Simulation summary

KNaP2O6 (space group P1); HSE06; theoretical bandgap: 7.03 eV
CaMnAsH (space group R-3m, no. 166); r²SCAN; electron DOS mass: 3.59 m_0; lightest principal electron mass: 1.19 m_0; effective electron mass mn* in the direction of largest mass: 2.98 m_0; CB to CB+1 separation ΔE at the CBM k-point: 0.69 eV; hole density-of-states effective mass: 2.51 m_0; hole effective mass in the lightest direction: 0.49 m_0
ZnSi(BO3)2 (space group R-3); HSE06 (remark: without LO-TO splitting); ω_max(Γ): 1283 cm^-1
Lu2RuZn (space group Fm-3m); linear response in PBEsol; electron-phonon coupling strength: 0.34